crystal & case & functional & remark & result \\
\hline
amorphous In-Zn oxide (In:Zn = 1:5) & O atom (neighbours Zn at 1.88 Å (which has 4 O), Zn at 1.92 Å (4 O), In at 2.09 Å (5 O)), defect-free, quenched sample 1, 1 eV broadening, energy scale calibrated to ZnO's measured peak & r²SCAN with half a core hole & not checked against measurements; a learned potential made the glass & peak absorption cross section at the oxygen K edge (1st peak out of 4) 0.90 Mb; oxygen K-edge photoabsorption cross section at peak 2 of 4 0.88 Mb; oxygen K-edge X-ray absorption cross section at peak 3 of 4 0.67 Mb; O K-edge absorption cross section at the 4th of 4 peaks 0.52 Mb \\
amorphous In-Zn oxide (In:Zn = 1:1) & O atom (neighbours In at 2.09 Å (which has 5 O), Zn at 2.11 Å (5 O), In at 2.12 Å (5 O), In at 2.19 Å (6 O)), defect-free, quenched sample 6, 1 eV broadening, energy scale calibrated to ZnO's measured peak & r²SCAN with half a core hole & not checked against measurements; a learned potential made the glass & peak absorption cross section at the oxygen K edge (1st peak out of 3) 1.13 Mb; oxygen K-edge photoabsorption cross section at peak 2 of 3 0.97 Mb; oxygen K-edge X-ray absorption cross section at peak 3 of 3 0.85 Mb \\
amorphous InZnO_x (In/Zn = 2/1) & O atom (neighbours Zn at 1.94 Å (which has 4 O), Zn at 1.95 Å (4 O), In at 2.08 Å (5 O)), non-defective cell, melt-quench realization 7, spectrum broadened by 1 eV, photon energies calibrated using the experimental ZnO peak & r²SCAN with a full core hole & not checked against measurements; a learned potential made the glass & peak absorption cross section at the oxygen K edge (1st peak out of 3) 1.12 Mb; oxygen K-edge photoabsorption cross section at peak 2 of 3 0.63 Mb; oxygen K-edge X-ray absorption cross section at peak 3 of 3 0.48 Mb \\
amorphous InZnO_x (In/Zn = 5/1) & O atom (neighbours In at 2.07 Å (which has 5 O), In at 2.10 Å (6 O), In at 2.20 Å (6 O)), lower-energy rearrangement of defect-free quenched sample 2, with a broadening of 1 eV, photon energies calibrated to the peak measured for ZnO & r²SCAN with a full core hole & not checked against measurements; a learned potential made the glass & peak absorption cross section at the oxygen K edge (1st peak out of 4) 0.88 Mb; oxygen K-edge photoabsorption cross section at peak 2 of 4 0.75 Mb; oxygen K-edge X-ray absorption cross section at peak 3 of 4 0.81 Mb; O K-edge absorption cross section at the 4th of 4 peaks 0.44 Mb \\
amorphous In-Ga-Zn oxide (In:Ga:Zn = 3:1:1) & O atom (neighbours Zn at 1.84 Å (which has 4 O), Zn at 1.89 Å (4 O), In at 2.09 Å (6 O)), defect-free, quenched sample 5, 1 eV broadening, energy scale calibrated to ZnO's measured peak & LAK with a full core hole on r²SCAN geometries & not checked against measurements; a learned potential made the glass & peak absorption cross section at the oxygen K edge (1st peak out of 3) 1.17 Mb; oxygen K-edge photoabsorption cross section at peak 2 of 3 0.46 Mb; oxygen K-edge X-ray absorption cross section at peak 3 of 3 0.39 Mb \\
amorphous In-Ga-Zn-O (In:Ga:Zn = 1:1:2) & O atom (neighbours Zn at 1.86 Å (which has 4 O), Zn at 1.99 Å (4 O), Zn at 2.01 Å (4 O), Zn at 2.18 Å (5 O)), non-defective cell, melt-quench realization 6, spectrum broadened by 1 eV, photon energies calibrated using the experimental ZnO peak & LAK with a full core hole on r²SCAN geometries & not checked against measurements; a learned potential made the glass & peak absorption cross section at the oxygen K edge (1st peak out of 3) 1.04 Mb; oxygen K-edge photoabsorption cross section at peak 2 of 3 0.57 Mb; oxygen K-edge X-ray absorption cross section at peak 3 of 3 0.48 Mb \\
amorphous InGaO_x (In/Ga = 2/1) & O atom (neighbours In at 2.15 Å (which has 5 O), In at 2.21 Å (5 O), In at 2.22 Å (5 O), In at 2.38 Å (6 O); 2.33 Å from the defect) at an O vacancy (charge 0; the missing O was bonded to 2 In and 1 Ga; nearest metals Ga at 1.6 Å, In at 2.0 Å, In at 2.6 Å, In at 3.1 Å and In at 3.4 Å), spectrum broadened by 1 eV, photon energies calibrated using the experimental ZnO peak & r²SCAN with a full core hole & not checked against measurements; a learned potential made the glass & peak absorption cross section at the oxygen K edge (1st peak out of 3) 1.43 Mb; oxygen K-edge photoabsorption cross section at peak 2 of 3 0.57 Mb; oxygen K-edge X-ray absorption cross section at peak 3 of 3 0.38 Mb \\
amorphous form of In2O3 & O atom (neighbours In at 2.09 Å (which has 6 O), In at 2.16 Å (5 O), In at 2.19 Å (5 O), In at 2.26 Å (6 O)), non-defective cell, melt-quench realization 7, spectrum broadened by 1 eV, photon energies calibrated using the experimental ZnO peak & r²SCAN with a full core hole & not checked against measurements; a learned potential made the glass & peak absorption cross section at the oxygen K edge (1st peak out of 2) 1.15 Mb; oxygen K-edge photoabsorption cross section at peak 2 of 2 0.79 Mb \\